Simulation summary

Formula & Space group & Functional & Result \\
\hline
HfNbSi$_{2}$As$_{2}$ & P4mm, #99 & r²SCAN & imaginary part of the interband dielectric function at 3 eV 25; imaginary part of the interband dielectric function at 5 eV 14 \\
Sc$_{3}$Ag$_{2}$Ga$_{4}$ & C2/m, #12 & r²SCAN & imaginary part of the interband dielectric function at 0.5 eV 31; imaginary part of the interband dielectric function at 0.75 eV 26; imaginary part of the interband dielectric function at 1 eV 43; imaginary part of the interband dielectric function at 1.25 eV 35; imaginary part of the interband dielectric function at 1.5 eV 26; imaginary part of the interband dielectric function at 2 eV 16 \\
AgPdTe & P4/nmm, #129 & r²SCAN & imaginary part of the interband dielectric function at 0.5 eV 20; imaginary part of the interband dielectric function at 0.75 eV 28; imaginary part of the interband dielectric function at 1 eV 18; imaginary part of the interband dielectric function at 1.25 eV 8.3; imaginary part of the interband dielectric function at 1.5 eV 4.1; imaginary part of the interband dielectric function at 2 eV 2.5 \\
La2Pt3InGa4 & P-4m2 & r²SCAN & imaginary part of the interband dielectric function at 0.5 eV 63; imaginary part of the interband dielectric function at 0.75 eV 38; imaginary part of the interband dielectric function at 1 eV 27; imaginary part of the interband dielectric function at 1.25 eV 23; imaginary part of the interband dielectric function at 1.5 eV 23; imaginary part of the interband dielectric function at 2 eV 15 \\
Y3BiSe2 & P-3m1 & r2SCAN+rVV10 & imaginary part of the interband dielectric function at 0.5 eV 25; imaginary part of the interband dielectric function at 0.75 eV 35; imaginary part of the interband dielectric function at 1 eV 15; imaginary part of the interband dielectric function at 1.25 eV 8.6; imaginary part of the interband dielectric function at 1.5 eV 5.8; imaginary part of the interband dielectric function at 2 eV 6.7 \\
SnBi$_{2}$Te & P4/nmm, #129 & r2SCAN+rVV10 & imaginary part of the interband dielectric function at 0.5 eV 95; imaginary part of the interband dielectric function at 0.75 eV 59; imaginary part of the interband dielectric function at 1 eV 78; imaginary part of the interband dielectric function at 1.25 eV 56; imaginary part of the interband dielectric function at 1.5 eV 48; imaginary part of the interband dielectric function at 2 eV 24 \\
VCo2Rh & P4/mmm & r²SCAN & imaginary part of the interband dielectric function at 0.5 eV 56; imaginary part of the interband dielectric function at 0.75 eV 52; imaginary part of the interband dielectric function at 1 eV 47; imaginary part of the interband dielectric function at 1.25 eV 41; imaginary part of the interband dielectric function at 1.5 eV 43; imaginary part of the interband dielectric function at 2 eV 49 \\
Ba$_{2}$GeSbAs & P2$_{1}$/m, #11 & r2SCAN+rVV10 & imaginary part of the interband dielectric function at 3 eV 9.4; imaginary part of the interband dielectric function at 5 eV 7.8 \\
Ag$_{7}$In$_{2}$Sn$_{2}$ & C2/m, #12 & r²SCAN & imaginary part of the interband dielectric function at 3 eV 7.9; imaginary part of the interband dielectric function at 5 eV 2.9 \\
BaRh$_{3}$Ge$_{6}$ & Cmcm, #63 & r²SCAN & imaginary part of the interband dielectric function at 3 eV 15; imaginary part of the interband dielectric function at 5 eV 11 \\
MgSi$_{2}$ & R$\bar{3}$m, #166 & r²SCAN & imaginary part of the interband dielectric function at 0.5 eV 0.18; imaginary part of the interband dielectric function at 0.75 eV 0.67; imaginary part of the interband dielectric function at 1 eV 1.6; imaginary part of the interband dielectric function at 1.25 eV 3.6; imaginary part of the interband dielectric function at 1.5 eV 6.1; imaginary part of the interband dielectric function at 2 eV 6.2 \\
Rh$_{3}$ZnGa$_{2}$ & P4/mmm, #123 & r²SCAN & imaginary part of the interband dielectric function at 0.5 eV 16; imaginary part of the interband dielectric function at 0.75 eV 15; imaginary part of the interband dielectric function at 1 eV 17; imaginary part of the interband dielectric function at 1.25 eV 19; imaginary part of the interband dielectric function at 1.5 eV 19; imaginary part of the interband dielectric function at 2 eV 18 \\
CaHf$_{2}$N$_{3}$ & P6$_{3}$/mmc, #194 & r²SCAN & imaginary part of the interband dielectric function at 0.5 eV 1.0; imaginary part of the interband dielectric function at 0.75 eV 26; imaginary part of the interband dielectric function at 1 eV 12; imaginary part of the interband dielectric function at 1.25 eV 5.3; imaginary part of the interband dielectric function at 1.5 eV 4.8; imaginary part of the interband dielectric function at 2 eV 3.8 \\
Sc4Rh3Ge & Pmmm & r²SCAN & imaginary part of the interband dielectric function at 3 eV 10; imaginary part of the interband dielectric function at 5 eV 12 \\
Ta2MnFeIr2Zn2 & P-4m2 & r²SCAN & imaginary part of the interband dielectric function at 0.5 eV 45; imaginary part of the interband dielectric function at 0.75 eV 42; imaginary part of the interband dielectric function at 1 eV 33; imaginary part of the interband dielectric function at 1.25 eV 20; imaginary part of the interband dielectric function at 1.5 eV 22; imaginary part of the interband dielectric function at 2 eV 19 \\
Ca2PdPt3Ge4 & P-4m2 & r²SCAN & imaginary part of the interband dielectric function at 0.5 eV 56; imaginary part of the interband dielectric function at 0.75 eV 59; imaginary part of the interband dielectric function at 1 eV 44; imaginary part of the interband dielectric function at 1.25 eV 30; imaginary part of the interband dielectric function at 1.5 eV 24; imaginary part of the interband dielectric function at 2 eV 12 \\
Y$_{5}$Ir$_{4}$Cu & P4/mmm, #123 & r²SCAN & imaginary part of the interband dielectric function at 0.5 eV 84; imaginary part of the interband dielectric function at 0.75 eV 63; imaginary part of the interband dielectric function at 1 eV 51; imaginary part of the interband dielectric function at 1.25 eV 33; imaginary part of the interband dielectric function at 1.5 eV 20; imaginary part of the interband dielectric function at 2 eV 8.8 \\
AgGa$_{8}$Al$_{6}$ & P$\bar{3}$, #147 & r²SCAN & imaginary part of the interband dielectric function at 3 eV 12; imaginary part of the interband dielectric function at 5 eV 2.6 \\
ZrNiCuIn & F$\bar{4}$3m, #216 & r²SCAN & imaginary part of the interband dielectric function at 3 eV 15; imaginary part of the interband dielectric function at 5 eV 9.9 \\
Pt$_{5}$AlP & P4/mmm, #123 & r²SCAN & imaginary part of the interband dielectric function at 0.5 eV 11; imaginary part of the interband dielectric function at 0.75 eV 18; imaginary part of the interband dielectric function at 1 eV 21; imaginary part of the interband dielectric function at 1.25 eV 30; imaginary part of the interband dielectric function at 1.5 eV 42; imaginary part of the interband dielectric function at 2 eV 35 \\
AcMg$_{2}$Ag & Cmcm, #63 & r²SCAN & imaginary part of the interband dielectric function at 3 eV 8.5; imaginary part of the interband dielectric function at 5 eV 2.3 \\
AgCu$_{2}$SbTe$_{4}$ & I$\bar{4}$2m, #121 & r2SCAN+rVV10 & imaginary part of the interband dielectric function at 3 eV 8.9; imaginary part of the interband dielectric function at 5 eV 6.6 \\
Ti$_{2}$PtGa & P4/mmm, #123 & r²SCAN & imaginary part of the interband dielectric function at 0.5 eV 90; imaginary part of the interband dielectric function at 0.75 eV 74; imaginary part of the interband dielectric function at 1 eV 48; imaginary part of the interband dielectric function at 1.25 eV 29; imaginary part of the interband dielectric function at 1.5 eV 22; imaginary part of the interband dielectric function at 2 eV 19 \\
RbPtSi & Cmce & r²SCAN & imaginary part of the interband dielectric function at 0.5 eV 22; imaginary part of the interband dielectric function at 0.75 eV 26; imaginary part of the interband dielectric function at 1 eV 31; imaginary part of the interband dielectric function at 1.25 eV 14; imaginary part of the interband dielectric function at 1.5 eV 12; imaginary part of the interband dielectric function at 2 eV 7.6 \\
SrMg$_{5}$Pt$_{2}$ & Immm, #71 & r²SCAN & imaginary part of the interband dielectric function at 0.5 eV 79; imaginary part of the interband dielectric function at 0.75 eV 46; imaginary part of the interband dielectric function at 1 eV 29; imaginary part of the interband dielectric function at 1.25 eV 22; imaginary part of the interband dielectric function at 1.5 eV 16; imaginary part of the interband dielectric function at 2 eV 10 \\
Ti2SnN & R3m & r²SCAN & imaginary part of the interband dielectric function at 0.5 eV 49; imaginary part of the interband dielectric function at 0.75 eV 47; imaginary part of the interband dielectric function at 1 eV 32; imaginary part of the interband dielectric function at 1.25 eV 23; imaginary part of the interband dielectric function at 1.5 eV 18; imaginary part of the interband dielectric function at 2 eV 18 \\
Sr2Rh3ZnGa4 & P-4m2 & r²SCAN & imaginary part of the interband dielectric function at 0.5 eV 83; imaginary part of the interband dielectric function at 0.75 eV 68; imaginary part of the interband dielectric function at 1 eV 36; imaginary part of the interband dielectric function at 1.25 eV 25; imaginary part of the interband dielectric function at 1.5 eV 19; imaginary part of the interband dielectric function at 2 eV 12 \\
ScZr3Al8 & P3m1 & r²SCAN & imaginary part of the interband dielectric function at 0.5 eV 56; imaginary part of the interband dielectric function at 0.75 eV 47; imaginary part of the interband dielectric function at 1 eV 43; imaginary part of the interband dielectric function at 1.25 eV 40; imaginary part of the interband dielectric function at 1.5 eV 29; imaginary part of the interband dielectric function at 2 eV 26 \\
InMo$_{3}$Se$_{3}$ & P6$_{3}$/m, #176 & r2SCAN+rVV10 & imaginary part of the interband dielectric function at 0.5 eV 0.01; imaginary part of the interband dielectric function at 0.75 eV 0.03; imaginary part of the interband dielectric function at 1 eV 0.62; imaginary part of the interband dielectric function at 1.25 eV 0.87; imaginary part of the interband dielectric function at 1.5 eV 5.8; imaginary part of the interband dielectric function at 2 eV 11 \\
Cu$_{4}$GaSn & Cmcm, #63 & r²SCAN & imaginary part of the interband dielectric function at 0.5 eV 108; imaginary part of the interband dielectric function at 0.75 eV 72; imaginary part of the interband dielectric function at 1 eV 50; imaginary part of the interband dielectric function at 1.25 eV 34; imaginary part of the interband dielectric function at 1.5 eV 25; imaginary part of the interband dielectric function at 2 eV 15 \\
BiCu$_{2}$Se$_{3}$ & C2/m, #12 & r2SCAN+rVV10 & imaginary part of the interband dielectric function at 0.5 eV 19; imaginary part of the interband dielectric function at 0.75 eV 10; imaginary part of the interband dielectric function at 1 eV 5.7; imaginary part of the interband dielectric function at 1.25 eV 2.3; imaginary part of the interband dielectric function at 1.5 eV 2.0; imaginary part of the interband dielectric function at 2 eV 8.4 \\
RhPd$_{3}$Cu$_{12}$ & P4/mmm, #123 & r²SCAN & imaginary part of the interband dielectric function at 3 eV 11; imaginary part of the interband dielectric function at 5 eV 5.8 \\